Computed values

Crystal	Symmetry	System	Functional	Remark	Isotropic ⁸⁷Sr hyperfine coupling constant [MHz]	b(⁸⁷Sr) (hyperfine convention A∥ = a + 2b) [MHz]
ordered Hf0.5Zr0.5O2	Pc	vacancy–strontium defect pair (Vac(O)–Sr(Hf)), polar orthorhombic phase, Hf and Zr in alternate (001) planes, charge -1, spin 1/2, on the O site with 2 Hf and 1 Zr at a mean 2.11 Å, about C1 symmetry, nucleus: Sr with 7 O at 2.33 to 2.89 Å, part of the defect, 3.67 Å from the atom with the most spin	DD-PBE0 on HSE06 geometries	the isotropic part lacks core polarization	-58.6	-6.56